DFT results

L12 ZrRh$_3$ | phonons alone in r²SCAN, at 300 K | mean free path of electrons at 300 K in r2SCAN 7.3 nm
tetragonal HfCu$_2$Si$_2$ [I4/mmm] | phonons alone in r²SCAN, at 300 K | mean free path of electrons at 300 K in r2SCAN 13.7 nm
rhombohedral RhAgH$_2$ [R$\bar{3}$m] | phonons alone in r²SCAN, at 300 K | mean free path of electrons at 300 K in r2SCAN 16.1 nm
orthorhombic CaSiH [Cmcm] | phonons alone in r²SCAN, at 300 K | mean free path of electrons at 300 K in r2SCAN 7.1 nm